DFT results

chalcopyrite BeSiN$_{2}$ [I-42d], nitrogen vacancy defect / the study of a defect in DD-RSH-CAM (with r2SCAN's lattice and size correction) / anion-vacancy donor transition level below E$_{C}$ calculated with DD-RSH-CAM 0.60 eV / DD-RSH-CAM acceptor ionisation energy of the defect, measured from the valence band edge 5.65 eV / depth of the deepest CTL from the closest band edge (DD-RSH-CAM functional) 1.49 eV
AlLuO$_{3}$ [Pnma], oxygen vacancy defect / the study of a defect in DD-RSH-CAM (with r2SCAN's lattice and size correction) / anion-vacancy donor transition level below E$_{C}$ calculated with DD-RSH-CAM 3.98 eV / DD-RSH-CAM acceptor ionisation energy of the defect, measured from the valence band edge 8.07 eV / depth of the deepest CTL from the closest band edge (DD-RSH-CAM functional) 4.39 eV
ScLi$_{5}$S$_{4}$ [Pmmn], sulfur vacancy defect / the study of a defect in DD-RSH-CAM (with r2SCAN's lattice and size correction) / anion-vacancy donor transition level below E$_{C}$ calculated with DD-RSH-CAM 1.63 eV / DD-RSH-CAM acceptor ionisation energy of the defect, measured from the valence band edge 5.04 eV / depth of the deepest CTL from the closest band edge (DD-RSH-CAM functional) 2.73 eV
AlNdO$_{3}$ perovskite [R-3c], oxygen vacancy defect / the study of a defect in DD-RSH-CAM (with r2SCAN's lattice and size correction) (remark: 4f levels left out) / anion-vacancy donor transition level below E$_{C}$ calculated with DD-RSH-CAM 2.52 eV / depth of the deepest CTL from the closest band edge (DD-RSH-CAM functional) 3.01 eV